Simulation summary

Within r2SCAN+rVV10, Ba₂RhCu in R3m is found to have a mean Bader charge (Ba) of 0.81 e, a mean Bader charge (Rh) of -1.16 e and a mean Bader charge (Cu) of -0.45 e.
MgAg₂Ga₂ in R3̄m was studied in DFT (r2SCAN), where its mean Bader charge (Mg) equals 1.58 e, its mean Bader charge (Ag) equals -0.42 e and its mean Bader charge (Ga) equals -0.37 e.
Within DFT (r2SCAN), Cu₂AlBSe₄ in I4̄ is found to have a mean Bader charge (Cu) of 0.41 e, a mean Bader charge (Al) of 2.20 e, a mean Bader charge (B) of 0.81 e and a mean Bader charge (Se) of -0.96 e.
LaAc₃Cr₄O₁₂ in Pm was studied in r2SCAN+U, where its mean Bader charge (La) equals 2.15 e, its mean Bader charge (Cr) equals 1.85 e, its mean Bader charge (Ac) equals 2.27 e and its mean Bader charge (O) equals -1.36 e.
Within r2SCAN+rVV10, ScTeBr in Pmmn is found to have a mean Bader charge (Sc) of 1.77 e, a mean Bader charge (Te) of -1.09 e and a mean Bader charge (Br) of -0.68 e.
La₂Pd₆BAs in R3̄m was studied in DFT (r2SCAN), where its mean Bader charge (La) equals 1.62 e, its mean Bader charge (Pd) equals -0.48 e, its mean Bader charge (B) equals 0.19 e and its mean Bader charge (As) equals -0.55 e.
Within r2SCAN+rVV10, Rb₃CeNd₂Se₆ in C2/m is found to have a mean Bader charge (Rb) of 0.79 e, a mean Bader charge (Ce) of 1.82 e, a mean Bader charge (Nd) of 1.89 e and a mean Bader charge (Se) of -1.33 e.
PbTaF₇ in P2₁/m was studied in DFT (r2SCAN), where its mean Bader charge (Pb) equals 1.72 e, its mean Bader charge (Ta) equals 3.29 e and its mean Bader charge (F) equals -0.72 e.
Within r2SCAN+rVV10, CdH₁₀C₈O₁₂ in P1̄ is found to have a mean Bader charge (Cd) of 1.47 e, a mean Bader charge (H) of 0.65 e, a mean Bader charge (C) of 0.88 e and a mean Bader charge (O) of -1.25 e.
Y₂Cr₃O₁₂ in P1̄ was studied in DFT (r2SCAN), where its mean Bader charge (Y) equals 2.35 e, its mean Bader charge (Cr) equals 2.22 e and its mean Bader charge (O) equals -0.95 e.
Within r2SCAN+rVV10, Ba2P7Br in P21/m is found to have a mean Bader charge (Ba) of 1.48 e, a mean Bader charge (P) of -0.31 e and a mean Bader charge (Br) of -0.78 e.
C₈H₆CuN₈ in C2/c was studied in r2SCAN+rVV10, where its mean Bader charge (Cu) equals 1.24 e, its mean Bader charge (C) equals 0.80 e, its mean Bader charge (N) equals -1.28 e and its mean Bader charge (H) equals 0.44 e.
Within DFT (r2SCAN), Sc₆InAl in P4/mmm is found to have a mean Bader charge (In) of -2.40 e and a mean Bader charge (Al) of -2.40 e.
PbCo₂V₂O₈ in I4₁cd was studied in r2SCAN+U, where its mean Bader charge (Pb) equals 1.49 e, its mean Bader charge (Co) equals 1.47 e, its mean Bader charge (V) equals 2.27 e and its mean Bader charge (O) equals -1.12 e.
Within DFT (r2SCAN), Hf2Ga2Al3 in C2/m is found to have a mean Bader charge (Hf) of 1.21 e, a mean Bader charge (Ga) of -1.60 e and a mean Bader charge (Al) of 0.26 e.
Mg₅Ag₁₂Al₂ in C2/m was studied in DFT (r2SCAN), where its mean Bader charge (Mg) equals 1.55 e, its mean Bader charge (Ag) equals -0.80 e and its mean Bader charge (Al) equals 0.95 e.